r2SCAN+rVV10 gives C13H9N3O5 (space group P2_1, monoclinic) an electron effective mass of 6.60 m_e.